compound; symmetry; theory; remark; excess enthalpy over a mechanical mixture of I4/mmm BaMg2Bi2 and I4/mmm CaMg2Bi2 [meV atom⁻¹]
orthorhombic BaBi4CaMg4; #65; PBEsol; doubtful: the cell and its end members may not have kept one structure; 3.763